crystal  space group  system  method  result
calcium peroxide  Immm, #71  -  DFT-r2SCAN  mean phonon frequency (Ca) 228 cm-1; mean phonon frequency (O) 379 cm-1
Zr2CN  P4/mmm, #123  -  DFT-r2SCAN  strongest Raman line efficiency 0 ×10⁻⁹ per cm per sr; total Raman efficiency 0 ×10⁻⁹ per cm per sr
antifluorite potassium selenide  -  -  r2SCAN and r2SCAN+rVV10  static dielectric constant 5.5
bismuth diselenide  C2/m, #12  calculated at 600 K  r2SCAN+rVV10  median speed (heat carriers along the best direction) 1.3 km/s; median lifetime (heat carriers along the best direction) 5.0 ps